First-principles data

According to optB88-vdW//rev-vdW-DF2, the reaction Ru(C2H5)Cp(CO)2* → Ru(C2H4)Cp(CO)2* + H* on Ru(10-15) precovered with 8.9 CO per nm² (1.69 nm² cell) (remark: the same calculation in rev-vdW-DF2 missed its lab check on clean surfaces' barriers; any barrier to entering the layer is left out) has an energy of the transition state relative to the gas-phase reactant of -0.87 eV.
At the RPBE//rev-vdW-DF2 level, the reaction Ir(MeCp)(cod)* → Ir(cod)* + (MeCp)* on Ir(111) precovered with 3.7 NH per nm² (1.61 nm² cell, cod: 1,5-cyclooctadiene) (remark: the layer has a lower arrangement that the search missed; the barrier may be too high, as the path starts above the reactants' lowest state; the search may have missed a lower arrangement of the layer; the saddle is mainly another motion than the bond's breaking) shows an energy of the transition state relative to the gas-phase reactant of 2.26 eV.
According to optB88-vdW//rev-vdW-DF2, MoO2Cl2* → MoO2Cl* + Cl* on Mo(321) precovered with 16.2 B/nm² (1.11 nm² surface supercell) (remark: the same calculation in rev-vdW-DF2 missed its lab check on clean surfaces' barriers; the barrier may be far too high, as the path may not begin at the reactant's lowest pose; the search may have missed a lower arrangement of the layer) has an energy of the transition state relative to the gas-phase reactant of -2.82 eV.
At the rev-vdW-DF2 level, the WBr5* → WBr4* + Br* step on Si-terminated t-WSi2(112) at a CH3 precoverage of 4.8 nm⁻² (1.24 nm² surface supercell) (remark: this method missed its lab check on clean surfaces' barriers; the surface itself rearranges; the layer rearranges into a higher form than its reference, and a lower one may exist; any barrier to entering the layer is left out) shows an energy of the transition state relative to the gas-phase reactant of -0.43 eV.